Computed values

HSE12s gives Br_Te (next to 3 Bi) in a sheet of BiSbSeTe₂ (12.5% Br-doped) (remark: doubtful) a net magnetic moment of the simulation cell (spin only) of 0.500 μ_B and a largest local spin magnetic moment μ_spin of 0.049 μ_B.